{"formula": "Mo2 W3", "sg": "I4/mmm, tetragonal", "case": "(110) surface, film thickness 8.9 Å", "xc": "r2SCAN", "remark": "doubtful", "density of states within about 0.2 eV of the Fermi level [states/eV per atom]": 0.745}
{"formula": "NbWS4", "sg": "Pm", "xc": "PW91", "density of states within about 0.2 eV of the Fermi level [states/eV per atom]": 0.443}
{"formula": "fcc Cu", "case": "(111) surface, film thickness 12.4 Å", "xc": "r2SCAN", "density of states within about 0.2 eV of the Fermi level [states/eV per atom]": 0.296}
{"formula": "MoReS2Te2", "sg": "Cm", "case": "sheet, 1 layer", "xc": "PBE+D3(BJ)", "density of states within about 0.2 eV of the Fermi level [states/eV per atom]": 0.441}
{"formula": "NiAl4", "sg": "I4/m", "case": "(001) surface, 5.8 Å film", "xc": "revPBE", "remark": "doubtful", "density of states within about 0.2 eV of the Fermi level [states/eV per atom]": 0.484}
{"formula": "Ni", "case": "(001) slab, thickness ≈ 9 Å, Pd substituted for the outermost Ni", "xc": "PBEsol", "density of states within about 0.2 eV of the Fermi level [states/eV per atom]": 1.512, "spin polarisation near the Fermi level [%]": -64.16, "largest spin moment on one atom [μB]": 0.796}
{"formula": "hcp Hf", "case": "(11-20) surface, film thickness 8.0 Å", "xc": "optB88-vdW", "remark": "doubtful", "density of states within about 0.2 eV of the Fermi level [states/eV per atom]": 0.826}
{"formula": "rock-salt ScSe", "case": "(001) surface, film thickness 5.4 Å", "xc": "PBEsol", "density of states within about 0.2 eV of the Fermi level [states/eV per atom]": 0.520}
{"formula": "CdO", "case": "(001) film, about 12 Å thick, with Cu for the outermost Cd", "xc": "PBEsol", "density of states within about 0.2 eV of the Fermi level [states/eV per atom]": 0.701}
{"formula": "Cu2 Pt1", "sg": "I4/mmm, tetragonal", "case": "(100) surface, film thickness 6.9 Å", "xc": "r2SCAN", "density of states within about 0.2 eV of the Fermi level [states/eV per atom]": 0.427}
{"formula": "Au2 Pd1", "sg": "I4/mmm, tetragonal", "xc": "PBE", "density of states within about 0.2 eV of the Fermi level [states/eV per atom]": 0.404, "mean Fermi velocity [10⁵ m/s]": 7.810}
{"formula": "B1 Fe1", "case": "(001) slab, thickness ≈ 8 Å, Co substituted for the outermost Fe", "xc": "revPBE", "density of states within about 0.2 eV of the Fermi level [states/eV per atom]": 0.677, "spin polarisation near the Fermi level [%]": -45.54, "largest spin moment on one atom [μB]": 1.798}
{"formula": "Pt2GeSi", "sg": "Pmc21", "xc": "r2SCAN+SOC", "density of states within about 0.2 eV of the Fermi level [states/eV per atom]": 0.240}
{"formula": "HfSTe", "sg": "P3m1", "xc": "rSCAN", "density of states within about 0.2 eV of the Fermi level [states/eV per atom]": 0.155, "mean Fermi velocity [10⁵ m/s]": 3.566}
{"formula": "Cu2 La1 Si2", "sg": "I4/mmm, tetragonal", "xc": "PBEsol", "density of states within about 0.2 eV of the Fermi level [states/eV per atom]": 0.287}
{"formula": "MnP-type NiSi", "sg": "Pnma", "xc": "LDA (VWN)", "density of states within about 0.2 eV of the Fermi level [states/eV per atom]": 0.256}
{"formula": "L10 TiGa", "sg": "P4/mmm, tetragonal", "case": "(110) surface, film thickness 9.8 Å", "xc": "SCAN", "density of states within about 0.2 eV of the Fermi level [states/eV per atom]": 0.715}
{"formula": "TiPtSi2", "sg": "Pmn21", "case": "(100) surface, 8.0 Å film", "xc": "LDA+SOC", "density of states within about 0.2 eV of the Fermi level [states/eV per atom]": 0.513}
{"formula": "Ga1 Ge1 Mn1", "sg": "P4/nmm, tetragonal", "xc": "PBE", "density of states within about 0.2 eV of the Fermi level [states/eV per atom]": 0.587, "largest spin moment on one atom [μB]": 1.914, "experimental value": "ordered moment 1.66 μB (Cu2Sb type, for Mn, M(I) site)"}
{"formula": "PdPtTe2", "sg": "P-3m1", "xc": "PBE", "density of states within about 0.2 eV of the Fermi level [states/eV per atom]": 0.511}
{"formula": "N1 Zr1", "sg": "P6_3/mmc, hexagonal", "xc": "LDA", "density of states within about 0.2 eV of the Fermi level [states/eV per atom]": 0.259}
{"formula": "C49 TiSi2", "xc": "r2SCAN", "density of states within about 0.2 eV of the Fermi level [states/eV per atom]": 0.236}
{"formula": "rock-salt InP", "xc": "PBE", "density of states within about 0.2 eV of the Fermi level [states/eV per atom]": 0.550, "mean Fermi velocity [10⁵ m/s]": 7.123}
{"formula": "face-centered cubic Pd", "case": "(110) surface, film thickness 7.0 Å", "xc": "PBE", "density of states within about 0.2 eV of the Fermi level [states/eV per atom]": 2.317}